Ir_4 cluster on monolayer MoSe2, putative global minimum, unreacted with the surface by PBEsol (remark: the same calculation in r2SCAN+rVV10 missed its lab check; rests on an intact structure that is metastable against reacting with the surface) => Eb/n relative to isolated adatoms (positive = attractive) 1.37 eV, dissociation energy for loss of one atom as an isolated adatom 2.34 eV, energy cost of dividing into two surface-bound clusters with 2 and 2 atoms 4.29 eV
single Mn atom on free-standing graphene with a one-ring six-atom hole by r²SCAN+rVV10 (remark: not checked against measurements; the atom falls into the opening, which then holds it; leaving the opening costs more) => ΔE‡ for passage through the sheet, relative to the landing site 0.00 eV
amorphous SiO2 with 4.1 OH/nm², reaction O-H* + SiH4 → O-SiH3* + H2 (first ligand exchange), in-plane supercell area 1.45 nm² by r²SCAN+rVV10 (remark: one patch of a glass that a learned potential made) => Si-O bond length of the newly formed bond in the product 1.66 Å, H-O bond length of the newly formed bond in the product 0.97 Å
amorphous InGaZnO4, Zn atom (neighbours O at 1.93, 1.97, 2.05 and 2.11 Å; H at 1.73 Å; nearest metal In at 3.16 Å; 1.73 Å from the defect) at interstitial H (charge 0; as H on metal; nearest metals Zn at 1.7 Å, Zn at 2.7 Å, Zn at 2.8 Å, Ga at 2.9 Å and Zn at 3.0 Å) by HSE06 on r²SCAN geometries (remark: a learned potential made the glass; the isotropic part lacks core polarization; this form is never the stable one in HSE06) => ⁶⁷Zn Fermi contact coupling constant 5.9 MHz, smallest-magnitude ⁶⁷Zn A-tensor principal component 1.7 MHz, principal value of A(⁶⁷Zn) with the second-largest magnitude -11.2 MHz, ⁶⁷Zn hyperfine principal value (largest in magnitude) 27.2 MHz